trigonal Ti₆CO₂ (P3̄1m), substitutional nitrogen on the oxygen site (NO), 1 in 6 by MACE-MPA-0 (machine-learned potential) => substitution energy 1.69 eV
trigonal Mg₃Y₃Rh₂Zn (P31m), substitutional hafnium on the yttrium site (HfY), 1 in 9 by HSE (remark: doubtful: it includes the strain energy of another functional's geometry) => substitution energy 0.66 eV
hexagonal AgAlO₂ (P6₃/mmc), substitutional phosphorus on the oxygen site (PO), 1 in 16 by r²SCAN => substitution energy 6.60 eV
monoclinic Fe₃Co₄Ni₅ (P2/m), substitutional zinc on the nickel site (ZnNi) (site 1 of 3), 1 in 10 by GGA-PBEsol => substitution energy 0.13 eV